ZnInPS (space group R3m) by GGA-PBEsol -> second-order elastic constant C33 128.5 GPa, second-order elastic constant C44 27.19 GPa, Poisson's ratio from the Hill-averaged bulk and shear moduli 0.303, polycrystalline longitudinal sound velocity 4.971 km/s, isotropic aggregate V_S 2.643 km/s, Debye temperature (elastic) 311.5 K